Computed values

Calculations on Li4ReO5 (space group I4/m, no. 87) with DFT-r2SCAN yield a density of 5.65 g/cc, an E_hull (compound itself excluded from the hull) of 32 meV/atom, a cohesion energy of 4.88 eV atom⁻¹ and a density of states at the Fermi level of 0.10 per eV per atom.

With r2SCAN+rVV10, we obtain for Rb2NaLuF6 (space group Fm-3m) a volume of 16.5 A^3/atom.

With r2SCAN+rVV10, we obtain for Sr8Fe2O7N2 (space group C2/m, no. 12) a maximum local moment m_max of 2.75 μ_B, a magnetization of 0.00 T and a ferromagnetic stabilization energy relative to the lowest competing magnetic order of -217 meV per magnetic atom.

With PBE+U, we obtain for CoFeO2 (space group C2/m) an enthalpy of formation of -1.33 eV atom⁻¹.

With DFT-r2SCAN, we obtain for TlCuZrS3 (space group Cmcm, no. 63) a volume of 21.7 A^3/atom.

With DFT-HSE06, we obtain for RaHgSe2 (space group Pmc2_1, no. 26) a calculated direct gap Eg^dir of 1.57 eV.

With DFT-r2SCAN, we obtain for NaBeBr3 (space group C2, no. 5) a magnetic moment per atom of 0.00 μ_B/atom.

Calculations on ScTiFe4 (space group P6_3mc, no. 186) with DFT-r2SCAN yield a volume of 14.0 A^3/atom.

Calculations on Rb2KInF6 (space group P21/c) with DFT-HSE06 yield a calculated band gap of 7.66 eV.

With DFT-r2SCAN, we obtain for CsCdSbSe3 (space group Ama2, no. 40) an enthalpy of formation of -0.79 eV atom⁻¹.

With r2SCAN+U, we obtain for CuNi3MnO5 (space group Cm, no. 8) a volume of 9.6 A^3/atom.

Calculations on Fe2TaIn (space group Fm-3m) (no spin) with DFT-r2SCAN yield a modulus of rigidity of 130 GPa and a Young's modulus (Y) of 325 GPa.